{"compound": "ordered BaCu₂Sb₁.₅As₀.₅", "space_group": "No. 115", "method": "r2SCAN", "reflectance at 450 nm [%]": 46, "reflectance at 550 nm [%]": 35, "reflectance at 633 nm [%]": 30, "reflectance at 650 nm [%]": 30}
{"compound": "ScCo₂Al₁₀ intermetallic", "space_group": "No. 63", "method": "r2SCAN", "unscreened plasma frequency [eV]": 2.51, "rms Fermi velocity ⟨v_F²⟩^(1/2) [×10⁵ m/s]": 3.23, "ρλ [×10⁻¹⁶ Ω m²]": 28.4, "minimum plasma frequency [eV]": 2.02, "highest plasma frequency ω_p in any direction [eV]": 2.76, "figure of merit ρλ along the optimal transport axis [×10⁻¹⁶ Ω m²]": 23.0}